Calculated properties

compound; symmetry; system; method; remark; highest Γ-point phonon frequency [cm^-1]
GdScO2 (gadolinium scandium oxide); R-3m; P = 12 GPa; SevenNet-0 (machine-learned potential); without LO-TO splitting; 675
NbAu2; P6/mmm; at 12 GPa; DFT-LDA; without LO-TO splitting; 214
Nb2Cu intermetallic; P2_1/m; -; r2SCAN meta-GGA; without LO-TO splitting; 231
RbVI3; P63/mmc; on the lattice of CsVI3; B3LYP; without LO-TO splitting; 206
Ni2HfGe2 (nickel hafnium germanide); I4/mmm; -; r2SCAN meta-GGA; without LO-TO splitting; 306
InWO4 (indium tungsten oxide); Cmmm; -; DFT (PBEsol); without LO-TO splitting; 787
Cd4ZnS5 (cadmium zinc sulfide); I-4m2; -; r2SCAN meta-GGA; without LO-TO splitting; 304
C11b Ti2Pd; -; -1.5% uniaxial strain parallel to [100]; PET-OMAD-S (machine-learned potential); without LO-TO splitting; 312
AlSnTe3; P-31m; -; r2SCAN+rVV10; without LO-TO splitting; 277
Zn4SnSb (zinc tin antimonide); P4/mmm; -; HSE06 hybrid DFT; without LO-TO splitting; 165
Pb2Cd3STe4; R3m; -; r2SCAN meta-GGA; without LO-TO splitting; 246
Ti4GaSn; P-6m2; -3% biaxial strain in the (11-20) plane; PET-OMAD-S (machine-learned potential); without LO-TO splitting; 342
TiAs2O6F2; P-3m1; -; r2SCAN+D3(BJ); without LO-TO splitting; 1034
Mg8SeSTe6; Pm; +1% uniaxial strain parallel to [010]; HSE06 hybrid DFT; without LO-TO splitting; 311
Li3CeBi2; P-3m1; -0.75% biaxial strain in the (10-10) plane; PET-OMat-S (machine-learned potential); without LO-TO splitting; 350
Co2Fe; C2/c; +2.4% uniaxial strain along [010], other dimensions held; EAM (force field); without LO-TO splitting; 298
mercury gallium selenide; P-42m; -; DFT-LDA; without LO-TO splitting; 265
Ta5Ni; C2/m; -; DFT (PBEsol); without LO-TO splitting; 187
MoPt2Ag; P4/mmm; -; EAM (force field); without LO-TO splitting; 197
B4NP2As; Pm; -; GFN1-xTB (tight binding); without LO-TO splitting; 857
Ba3BeN2Se; P4/mmm; -; MACE-MPA-0 (machine-learned potential); without LO-TO splitting; 1166
Zr4NiCu; Cmmm; -; r2SCAN meta-GGA; without LO-TO splitting; 223
Nb2MoPt intermetallic; P4/mmm; -; DFT (PBEsol); without LO-TO splitting; 237
NbW intermetallic; Fd-3m; -1% uniaxial strain parallel to [001]; PET-OMat-S (machine-learned potential); without LO-TO splitting; 245